Task: estimate the GGA-PBE result for ordered PbHf0.5Zr0.5O3 (R3m).
Answer: formation enthalpy -2.5 eV per atom

Task: estimate the r2SCAN meta-GGA result for Nb2SSe2Te (P3m1) (remark: doubtful: it includes the strain energy of another functional's geometry).
Answer: formation enthalpy -0.9 eV per atom

Task: estimate the PET-MAD-S 1.6+D3(BJ) (machine-learned potential) result for ordered AlP0.8As0.2 (I-4).
Answer: formation enthalpy -0.7 eV per atom

Q: What does PBE+U give for Cs2Co2ZnO4 (C2/c)?
A: The formation enthalpy is -1.4 eV per atom.